Simulation summary

Crystal  System  Theory  Remark  Result
an antiparallel bilayer of GaSe-type AlSe on GaSe sliding from AbbA BaaB to AbbA CbbC stacking  sites lettered from the bottom, anions in capitals, strained to a common lattice  r2SCAN+rVV10  not checked against measurements  lattice const. 3.746 Å; biaxial lattice strain on GaSe -0.13 %; biaxial strain of the GaSe-type AlSe layer 0.13 %; change in the electrostatic potential jump, upper minus lower vacuum 16.9 mV; half the magnitude of the change in 2D out-of-plane polarization on switching 0.075 pC/m; interlayer binding energy (in AbbA BaaB stacking) 14.45 meV/Å²
amorphous mixed oxide of indium, gallium and zinc in the atomic proportions 3:1:1  O atom (bonded to 3 In and 1 Ga; 2.77 Å from the defect) at an O vacancy holding two H (charge +2; as one H on metal and a hydroxyl; the missing O was bonded to 4 In; nearest metals In at 2.1 Å, In at 2.5 Å, In at 2.6 Å, In at 3.1 Å and In at 3.7 Å)  r²SCAN  such values missed their lab check; a learned potential made the glass  electric quadrupole coupling constant C_Q of the O-17 nucleus -2.74 MHz; quadrupolar asymmetry parameter η<sub>Q</sub> 0.84